First-principles data

Formula, System, Theory, Remark, per-cell infrared absorption intensity summed over x and y in the surface plane [km/mol]
(101) surface of α-cristobalite SiO₂ with 4.9 Q³ silanols/nm², "band of the Hf-Cl stretch of Cl bonded to Hf (the higher in wavenumber of 2 such; one mode per cell) at the reacting site after the step Ta-O-H* + HfCl4 → Ta-O-HfCl3* + HCl (earlier: TaCl5 binds at O-H and loses Cl as HCl, then H2O replaces the grafted group's Cl with OH, releasing HCl (four times)), 1.6 nm² surface cell", PBEsol, "not checked against measurements; the product may have lower forms; less sure, as it couples to atoms that were held; rough, from few k-points", 15